Relaxed structures from a DFT study of Ga on Sn's site next to Zn on Sn's site in SnO2 (P42/mnm)

They can include metastable forms, forms that only their symmetry keeps from distorting, and reference structures, such as a clean host or a free molecule. Many lattices were held, and may come from another functional. Learned potentials proposed many of the starting structures, and made any amorphous part.

A supercell with the defect (1 Ga, 80 O, 38 Sn and 1 Zn atoms, charge -2, net moment 1 μB), relaxed in HSE06:
120
Lattice="9.5191 -4.7596 -6.4013 -4.7596 -9.5191 6.4013 -9.5191 4.7596 -6.4013" pbc="T T T"
O 1.004 -1.003 -11.143
O 1.475 -3.304 -9.657
O -1.44 -1.465 -9.609
O -3.318 1.46 -9.589
Sn 2.364 -2.373 -8.064
O -3.832 -5.67 -8.008
O -0.913 -3.819 -8.008
O 3.821 -3.844 -8.002
Sn -2.381 -2.374 -8.007
O -3.846 -0.918 -8
O 0.907 -0.902 -8.012
O -5.707 0.928 -7.996
O -3.264 -8.049 -6.389
O -1.435 -6.189 -6.409
O 3.296 -6.228 -6.399
Sn -4.76 -4.77 -6.403
Sn 4.757 -4.759 -6.405
Sn 0.006 -4.748 -6.407
O -3.3 -3.306 -6.404
O 1.453 -3.288 -6.42
O 6.202 -3.297 -6.399
O -6.225 -1.471 -6.405
O -1.461 -1.456 -6.403
Sn -4.785 0.014 -6.398
O -3.304 1.456 -6.399
O -8.036 1.453 -6.332
O -5.676 -8.593 -4.759
O -0.898 -8.583 -4.789
O 3.836 -8.598 -4.804
Sn -7.107 -7.177 -4.8
Sn 2.363 -7.158 -4.803
Sn -2.382 -7.145 -4.826
Sn 7.141 -7.122 -4.826
O -3.832 -5.667 -4.793
O 0.927 -5.68 -4.803
O 5.658 -5.677 -4.789
O -5.676 -3.833 -4.801
O -0.918 -3.83 -4.801
O 3.821 -3.84 -4.809
Sn -7.145 -2.389 -4.801
Sn -2.386 -2.379 -4.795
Sn 2.371 -2.378 -4.798
O -8.612 -0.956 -4.801
O -3.847 -0.932 -4.808
O 0.923 -0.921 -4.799
O -5.691 0.9 -4.799
Ga -7.044 2.274 -4.802
O -1.459 -11.008 -3.254
Sn -0.016 -9.566 -3.209
Sn -4.8 -9.47 -3.198
Sn 4.763 -9.516 -3.204
O -3.277 -8.082 -3.205
O 1.449 -8.08 -3.198
O 6.214 -8.046 -3.21
O -6.223 -6.204 -3.189
O -1.457 -6.217 -3.211
O 3.29 -6.225 -3.202
Sn -9.521 -4.785 -3.202
Sn -4.754 -4.754 -3.196
Sn 0.007 -4.756 -3.199
Sn 4.732 -4.746 -3.193
O -8.062 -3.322 -3.201
O -3.298 -3.3 -3.181
O 1.471 -3.32 -3.195
O -10.96 -1.456 -3.18
O -6.221 -1.475 -3.198
O -1.466 -1.461 -3.213
Sn -9.497 0.019 -3.207
Sn -4.775 0.006 -3.208
O -3.33 1.472 -3.217
Sn 2.402 -11.925 -1.608
O 0.931 -10.462 -1.604
O -5.691 -8.581 -1.573
O -0.913 -8.613 -1.6
O 3.842 -8.591 -1.601
Sn 2.368 -7.152 -1.603
Sn -7.149 -7.132 -1.596
Sn -2.358 -7.143 -1.603
O -8.599 -5.688 -1.591
O -3.836 -5.7 -1.604
O 0.919 -5.692 -1.597
O -10.431 -3.853 -1.605
O -5.692 -3.849 -1.599
O -0.915 -3.845 -1.602
Sn -11.911 -2.407 -1.582
Sn -7.151 -2.392 -1.597
Sn -2.348 -2.348 -1.578
O -8.584 -0.915 -1.603
O -3.851 -0.919 -1.608
O 0.927 -0.925 -1.634
Sn 2.331 -2.338 -1.538
Zn 4.702 -14.211 -0.062
O -1.469 -10.984 -0.02
O 3.292 -10.963 0.002
Sn 0.009 -9.553 -0.002
Sn -4.75 -9.517 0.014
O -3.286 -8.055 0.002
O 1.461 -8.085 0
O -6.211 -6.219 0.001
O -1.439 -6.21 -0.005
Sn -9.562 -4.794 0.011
Sn -4.754 -4.766 -0.002
Sn 0.029 -4.725 0.01
O -8.078 -3.317 -0.003
O -3.327 -3.314 -0.01
O -1.467 -1.482 0.017
O -10.979 -6.254 0.07
O 0.935 -10.465 1.602
O -5.674 -8.598 1.602
O -0.909 -8.609 1.593
Sn -7.133 -7.147 1.603
Sn -2.35 -7.126 1.607
O -8.57 -5.675 1.593
O -3.828 -5.681 1.601
O -0.949 -3.861 1.607
O -1.443 -11.001 3.205
Sn -4.749 -9.518 3.246
O -3.282 -8.049 3.184
O -6.229 -6.188 3.186
O -5.706 -8.563 4.732
